Simulation summary

GGA-PBEsol gives the (0001) surface of α-quartz GeO2 (P3121) (9.5 Å film) a ⟨dNN⟩ of 1.743 Å, a slab thickness d between the centres of the outermost atoms of 7.099 Å and a minimum nearest-neighbour distance of 1.735 Å.
DFT-LDA predicts that the (0001) surface plane of hexagonal gadolinia (#164) (film thickness 11.5 Å) has a ⟨dNN⟩ of 2.281 Å, a slab thickness d between the centres of the outermost atoms of 9.852 Å and a minimum nearest-neighbour distance of 2.213 Å.
GGA-PBEsol predicts that the (100) surface plane of iridium dioxide (#136) (film thickness 4.5 Å) has a ⟨dNN⟩ of 1.944 Å, a slab thickness d between the centres of the outermost atoms of 4.038 Å and a minimum nearest-neighbour distance of 1.942 Å.
PBE+D3(BJ) predicts that a 2D sheet of BiSb3Se3Te3 (#8) (layer number N = 1) has a ⟨dNN⟩ of 2.914 Å, a thickness t measured between outermost atomic centres of 7.196 Å, an a of 4.154 Å and a cell length b of 7.197 Å.
PBE+D3(BJ) gives a sheet of SbScSe2Te (R3m) (3 layers) a ⟨dNN⟩ of 2.798 Å, a thickness t measured between outermost atomic centres of 25.97 Å and an average interlayer spacing of 9.596 Å.
GGA-PBEsol gives the (100) surface plane of Ga3AsSb2 (#44) (film thickness 6.3 Å) a ⟨dNN⟩ of 2.527 Å, a slab thickness d between the centres of the outermost atoms of 4.819 Å and a minimum nearest-neighbour distance of 2.446 Å.
GGA-PBEsol predicts that the (101) surface of Ni2B (I4/mcm) (6.4 Å film) has a ⟨dNN⟩ of 2.019 Å, a slab thickness d between the centres of the outermost atoms of 5.163 Å and a minimum nearest-neighbour distance of 1.974 Å.
GGA-PBE gives the (11-20) surface of HfZrC2 (R-3m) (6.6 Å film) a ⟨dNN⟩ of 2.170 Å, a slab thickness d between the centres of the outermost atoms of 4.729 Å and a minimum nearest-neighbour distance of 2.152 Å.
rev-vdW-DF2 predicts that a sheet of ε-GaTe (P-6m2) (1 layer) has a ⟨dNN⟩ of 2.570 Å, a thickness t measured between outermost atomic centres of 5.013 Å and an a of 4.098 Å.
PBE+D3(BJ) predicts that a sheet of MnGaAlSe4 (R3m) (1 layer) has a ⟨dNN⟩ of 2.435 Å, a thickness t measured between outermost atomic centres of 9.804 Å and an a of 3.818 Å.
GGA-PBEsol gives the (10-10) surface plane of iron palladium (#194) (film thickness 7.0 Å) a ⟨dNN⟩ of 2.559 Å, a slab thickness d between the centres of the outermost atoms of 5.686 Å and a minimum nearest-neighbour distance of 2.474 Å.
GGA-PBEsol gives the (11-20) surface of CdHg2S3 (P3m1) (8.3 Å film) a ⟨dNN⟩ of 2.471 Å, a slab thickness d between the centres of the outermost atoms of 6.685 Å and a minimum nearest-neighbour distance of 2.462 Å.
GGA-PBEsol gives the (001) surface plane of CsCNO (#62) (film thickness 11.2 Å) a ⟨dNN⟩ of 1.662 Å, a slab thickness d between the centres of the outermost atoms of 10.00 Å and a minimum nearest-neighbour distance of 1.198 Å.
GGA-PBEsol gives the (100) surface plane of monoclinic cobalt monogermanide (film thickness 17.1 Å) a ⟨dNN⟩ of 2.355 Å, a slab thickness d between the centres of the outermost atoms of 15.76 Å and a minimum nearest-neighbour distance of 2.282 Å.
GGA-PBE predicts that the (0001) surface of β-Sn3N4 (P63/m) (3.5 Å film) has a ⟨dNN⟩ of 2.037 Å, a slab thickness d between the centres of the outermost atoms of 3.038 Å and a minimum nearest-neighbour distance of 2.022 Å.
GGA-PBEsol gives the (110) surface of W (Im-3m) (6.7 Å film) a ⟨dNN⟩ of 2.676 Å, a slab thickness d between the centres of the outermost atoms of 4.324 Å and a minimum nearest-neighbour distance of 2.676 Å.
GGA-PBE gives the (001) surface plane of rock-salt hafnium monocarbide (#225) (film thickness 11.6 Å) a ⟨dNN⟩ of 2.286 Å, a slab thickness d between the centres of the outermost atoms of 9.326 Å and a minimum nearest-neighbour distance of 2.234 Å.
PBE+D3(BJ) gives a 2D sheet of PdNb2S6 (#12) (layer number N = 1) a ⟨dNN⟩ of 2.402 Å, a thickness t measured between outermost atomic centres of 3.679 Å, an a of 3.240 Å and a cell length b of 18.03 Å.
GGA-PBEsol predicts that the (110) surface plane of IrCo2Ga3 (#123) (film thickness 4.1 Å) has a ⟨dNN⟩ of 2.483 Å, a slab thickness d between the centres of the outermost atoms of 2.518 Å and a minimum nearest-neighbour distance of 2.447 Å.
GGA-PBEsol predicts that the (001) surface plane of anticotunnite sodium sulphide (film thickness 12.5 Å) has a ⟨dNN⟩ of 2.714 Å, a slab thickness d between the centres of the outermost atoms of 10.83 Å and a minimum nearest-neighbour distance of 2.643 Å.
GGA-PBE predicts that the (110) surface plane of VNiSi (#216) (film thickness 7.8 Å) has a ⟨dNN⟩ of 2.320 Å, a slab thickness d between the centres of the outermost atoms of 5.955 Å and a minimum nearest-neighbour distance of 2.274 Å.
GGA-PBE gives the (11-20) surface plane of SrAlGe (#187) (film thickness 10.8 Å) a ⟨dNN⟩ of 2.798 Å, a slab thickness d between the centres of the outermost atoms of 9.111 Å and a minimum nearest-neighbour distance of 2.476 Å.
GGA-PBEsol gives the (11-20) surface plane of ordered SnS0.5Se0.5 (#166) (film thickness 4.1 Å) a ⟨dNN⟩ of 2.650 Å, a slab thickness d between the centres of the outermost atoms of 2.088 Å and a minimum nearest-neighbour distance of 2.617 Å.
GGA-PBE predicts that the (110) surface plane of cadmium telluride (film thickness 7.0 Å) has a ⟨dNN⟩ of 2.808 Å, a slab thickness d between the centres of the outermost atoms of 5.028 Å and a minimum nearest-neighbour distance of 2.793 Å.